Calculated properties

With harmonic transition-state theory on RPBE//rev-vdW-DF2, we obtain for the surface step RuCl(CO)₂(ads) → RuCl(CO)(ads) + CO(ads) on CsCl-structured RuSi(110) with mixed Ru/Si termination a log10 of the forward rate constant in s⁻¹ (200 °C) of 2.9, a log10 of the forward rate constant in s⁻¹ (300 °C) of 4.6, a log10 of the forward rate constant in s⁻¹ (400 °C) of 5.8 and a log10 of the backward rate constant in s⁻¹ (300 °C, per site at unit coverages) of 2.9.

Calculations on dissociation of adsorbed CHOH into COH* and H* on Si-terminated C54 TiSi2(111) with harmonic transition-state theory on r²SCAN+rVV10//rev-vdW-DF2 (remark: the same calculation in rev-vdW-DF2 missed its lab check on barriers) yield a log10 of the forward rate constant in s⁻¹ (200 °C) of 6.3, a log10 of the forward rate constant in s⁻¹ (300 °C) of 7.5, a log10 of the forward rate constant in s⁻¹ (400 °C) of 8.4 and a log10 of the backward rate constant in s⁻¹ (300 °C, per site at unit coverages) of 7.8.

Calculations on the dissociation of adsorbed O2 into 2 O adatoms on Ru(0001) at a Cp coverage of 1.3 nm⁻² (slab cell with a surface area of 1.59 nm²) with harmonic transition-state theory on r²SCAN+rVV10//rev-vdW-DF2 (remark: the same calculation in rev-vdW-DF2 missed its lab check on clean surfaces' barriers; an adsorbed state may be short-lived; it may split as it lands) yield a log10 of the forward rate constant in s⁻¹ (200 °C) of 12.8, a log10 of the forward rate constant in s⁻¹ (300 °C) of 12.9 and a log10 of the forward rate constant in s⁻¹ (400 °C) of 12.9.

With harmonic transition-state theory on r²SCAN+rVV10//rev-vdW-DF2, we obtain for N2H4(ads) → NH2NH(ads) + H(ads) on Mo(110) at a (CH3)3CN precoverage of 1.7 nm⁻² (slab cell with a surface area of 1.75 nm²) (remark: the same calculation in rev-vdW-DF2 missed its lab check on clean surfaces' barriers) a log10 of the forward rate constant in s⁻¹ (200 °C) of 8.8, a log10 of the forward rate constant in s⁻¹ (300 °C) of 9.5, a log10 of the forward rate constant in s⁻¹ (400 °C) of 10.0 and a log10 of the backward rate constant in s⁻¹ (300 °C, per site at unit coverages) of -3.8.

With harmonic transition-state theory on r²SCAN+rVV10//rev-vdW-DF2, we obtain for cleavage of hydrogen from surface-bound CH3NCH2, with CH3NCH and H both staying adsorbed, on NiSi2(111) terminated by silicon (remark: the same calculation in rev-vdW-DF2 missed its lab check on barriers) a log10 of the forward rate constant in s⁻¹ (200 °C) of 4.6, a log10 of the forward rate constant in s⁻¹ (300 °C) of 6.1, a log10 of the forward rate constant in s⁻¹ (400 °C) of 7.1, a log10 of the backward rate constant in s⁻¹ (300 °C, per site at unit coverages) of 7.4 and a log10 of the reaction probability per collision from the gas (300 °C) of 0.0.

Calculations on the dissociation of adsorbed NH2NH into adsorbed NH2N and H on Ir(211) with harmonic transition-state theory on r²SCAN+rVV10//rev-vdW-DF2 (remark: the same calculation in rev-vdW-DF2 missed its lab check on barriers) yield a log10 of the forward rate constant in s⁻¹ (200 °C) of 3.3, a log10 of the forward rate constant in s⁻¹ (300 °C) of 5.2, a log10 of the forward rate constant in s⁻¹ (400 °C) of 6.5 and a log10 of the backward rate constant in s⁻¹ (300 °C, per site at unit coverages) of -0.7.

With harmonic transition-state theory on rev-vdW-DF2, we obtain for the reaction AlBrCl3* → AlCl3* + Br* on Al-terminated Al3Ta(110) (remark: this method missed its lab check on barriers) a log10 of the forward rate constant in s⁻¹ (200 °C) of 12.0, a log10 of the forward rate constant in s⁻¹ (300 °C) of 12.0, a log10 of the forward rate constant in s⁻¹ (400 °C) of 12.1 and a log10 of the backward rate constant in s⁻¹ (300 °C, per site at unit coverages) of 9.3.

With harmonic transition-state theory on r²SCAN+rVV10//rev-vdW-DF2, we obtain for the reaction Al(CH3)* + H* → Al* + CH4* on Al/Ni-terminated NiAl(110) (remark: the same calculation in rev-vdW-DF2 missed its lab check on barriers) a log10 of the forward rate constant in s⁻¹ (200 °C, per site at unit coverages) of -8.8, a log10 of the forward rate constant in s⁻¹ (300 °C, per site at unit coverages) of -5.0, a log10 of the forward rate constant in s⁻¹ (400 °C, per site at unit coverages) of -2.4 and a log10 of the backward rate constant in s⁻¹ (300 °C, per site at unit coverages) of 2.9.

With harmonic transition-state theory on optB88-vdW//rev-vdW-DF2, we obtain for the fragmentation of Ru(CH3CH(CH2)CH3)F4 into RuF4 and CH3CH(CH2)CH3 (all adsorbed) on the aluminum-terminated (100) facet of RuAl (remark: the same calculation in rev-vdW-DF2 missed its lab check on barriers; only an estimate, as no saddle converged) a log10 of the forward rate constant in s⁻¹ (200 °C) of -4.3, a log10 of the forward rate constant in s⁻¹ (300 °C) of -1.1, a log10 of the forward rate constant in s⁻¹ (400 °C) of 1.2 and a log10 of the backward rate constant in s⁻¹ (300 °C, per site at unit coverages) of -4.7.

Calculations on MoBr_ad → Mo_ad + Br_ad on MoSi2(112) (tetragonal, Si termination, preadsorbed O at 12.1 nm⁻²) (slab cell with a surface area of 1.24 nm²) with harmonic transition-state theory on RPBE//rev-vdW-DF2 (remark: the surface itself rearranges; the layer rearranges into a higher form than its reference, and a lower one may exist; the layer has a lower arrangement that the search missed; may include a further rebuilding of the surface) yield a log10 of the forward rate constant in s⁻¹ (200 °C) of 10.3, a log10 of the forward rate constant in s⁻¹ (300 °C) of 10.6 and a log10 of the forward rate constant in s⁻¹ (400 °C) of 10.9.

Calculations on the reaction CH3CHC* → CH2CHC* + H* on Co/Si-terminated CoSi(100) with harmonic transition-state theory on r²SCAN+rVV10//rev-vdW-DF2 (remark: the same calculation in rev-vdW-DF2 missed its lab check on barriers; the slab's lower magnetic state isn't used) yield a log10 of the forward rate constant in s⁻¹ (200 °C) of 8.1, a log10 of the forward rate constant in s⁻¹ (300 °C) of 8.9, a log10 of the forward rate constant in s⁻¹ (400 °C) of 9.4 and a log10 of the backward rate constant in s⁻¹ (300 °C, per site at unit coverages) of 9.5.

With harmonic transition-state theory on rev-vdW-DF2, we obtain for the conversion of adsorbed Mo(NH3)F3 to adsorbed Mo(NH2)(HF)F2 on Mo/N-terminated β-Mo2N(001) (remark: this method missed its lab check on barriers) a log10 of the forward rate constant in s⁻¹ (200 °C) of 1.6, a log10 of the forward rate constant in s⁻¹ (300 °C) of 3.3, a log10 of the forward rate constant in s⁻¹ (400 °C) of 4.6 and a log10 of the backward rate constant in s⁻¹ (300 °C) of 11.5.